delafossite CuAlO2 (R-3m) by r2SCAN+rVV10 → enthalpy of formation -2.33 eV per atom
Li₇AsF₄ (P4/mmm) by DFT-HSE06 → calculated minimum direct energy gap 2.94 eV
BaHoFe₄O₇ (C2) by r2SCAN+U → enthalpy of formation -2.24 eV per atom
LiIrO₃ (C2/c) by DFT-r2SCAN → enthalpy of formation -1.18 eV per atom
Cs7V2I5Br6 (C2/m) by r2SCAN+U → mass density 3.85 g/cm^3, energy relative to the most stable decomposition products 37 meV/atom
Mg2TeS (I-42d) by r2SCAN+rVV10 → total magnetic moment per atom 0.00 μB per atom
Cs₂NaAuBr₆ (I4/mmm) by HSEsol → enthalpy of formation -1.19 eV per atom
Li₂CaSiS₄ (I-42m) by r2SCANh → calculated band gap E_g 3.73 eV
rock salt CdSe by HSEsol → total magnetic moment per atom 0.00 μB per atom
Cs₂KTiF₆ (Fm-3m) by DFT-r2SCAN → enthalpy of formation -3.36 eV per atom
ReN2Cl4 (I4/m) by r2SCAN+rVV10 → total magnetic moment per atom 0.00 μB per atom
ZrCo₃ (P-4m2) by DFT-PBE → mean atomic volume 13.3 Å³ per atom